Calculated properties

crystal	symmetry	theory	calculated min. direct gap [eV]	calculated band-gap energy (incl. SOC) [eV]
Ca5N2Se2	C2/m	hybrid DFT (HSE06)	2.10	2.09
Na₄PdGeO₆	No. 5	hybrid DFT (HSE06)	3.38	3.28